Within r²SCAN+rVV10, KInBr2 in Cmcm is found to have a formation energy of -1.34 eV per atom.
Within r²SCAN+rVV10, Rb2CuInBr6 in R-3 is found to have a formation energy of -1.28 eV per atom.
Fe3V3Mo2O18 in P21/m was studied in r²SCAN+U, where its formation energy equals -1.99 eV per atom.
Li2BeH(NH2)3 in P1 was studied in HSE06, where its formation energy equals -0.51 eV per atom.
KBaMn2Bi3 in I4/mmm was studied in r²SCAN, where its formation energy equals -0.55 eV per atom.
Within r²SCAN, Cu2Be7Te8 in Imm2 is found to have a formation energy of -0.29 eV per atom.
Within r²SCAN+rVV10, MgCr2O2Cl4 in P21/c is found to have a formation energy of -2.11 eV per atom.
tungstyl chloride in Pmc21 was studied in r²SCAN+D4, where its formation energy equals -1.80 eV per atom. Experiment gives WO2Cl2 (phase not stated) a formation enthalpy of -791 kJ/mol (single crystal).